{"compound": "bixbyite In2O3", "space_group": "Ia-3", "system": "Mo on In's site next to a vacancy of In, charge +1, spin 1/2, on the In site with 6 O at a mean 2.18 Å and the In site with 6 O at a mean 2.19 Å, about C1 symmetry, nucleus: In with 6 O at 2.15 to 2.20 Å, 4.51 Å from the atom with the most spin", "method": "r2SCAN on HSE06 geometries", "remark": "this charge is never the stable one; the isotropic part lacks core polarization", "isotropic hyperfine coupling constant a_iso for ¹¹⁵In [MHz]": -33.3, "axial hyperfine parameter b for indium-115 (with A∥ = a + 2b) [MHz]": 1.45}